Computed values

Within r²SCAN ΔSCF on r²SCAN+rVV10 geometries, a surface Co atom (bonded to 9 Co, and to F of the adsorbate; level with the adsorbate-free surface's top heavy atom; one of 6 alike) beside reacted ClF3 (split into Cl (on Co) and 3 × F (on Co)) on bare Co(0001) (coverage 1.19 per nm²) (remark: its lab check passed, but had no case like this; other products may be lower; about the mean of a spin-split line) is found to have a core-level Co 2p3/2 binding-energy shift (relative to the substrate's own line) of -0.08 eV, an initial-state part of the Co 2p3/2 shift (relative to the substrate's own line) of -0.12 eV and a final-state (screening) part of the Co 2p3/2 shift (relative to the substrate's own line) of 0.04 eV.

A Co atom (in C5H5Co; bonded to 5 C, and to 2 Si and 2 Ti of the surface) of reacted CoCp(CO)2 (split into C5H5Co (on Si and Ti), CO (on Ti) and CO (on Si and Ti)) on bare C54-TiSi2(001) (coverage 0.64 per nm²) was studied in RPBE ΔSCF on r²SCAN+rVV10 geometries (remark: not checked against measurements; the thin slab distorts; the surface is metastable, as it has a lower form; other products may be lower; less sure for a transition metal in a compound), where its core-level Co 2p3/2 binding-energy shift (relative to Co bonded to 7 C in gaseous CoCp(CO)2, after adding the adsorbate-free surface's work function) equals -4.10 eV.